Simulation summary

At the DFT (LDA) level, Ga3BP4 in R3m shows a direction-averaged hole mass mh (harmonic mean) of 0.224 m0. According to DFT-PBE, K4AgAuBi2 in C2/m (+1% biaxial strain in the (100) plane) has a direction-averaged hole mass mh (harmonic mean) of 1.131 m0, an energy difference ΔE with respect to the unstrained lattice of 0.401 meV atom⁻¹ and a mean in-plane stress σ∥ (positive = tensile) of 0.212 GPa.